Calculated properties

Task: estimate the r2SCAN result for intermetallic Ba3Sr8Ca [P-31m, #162].
Answer: density of states at the Fermi level 1.09 per eV per atom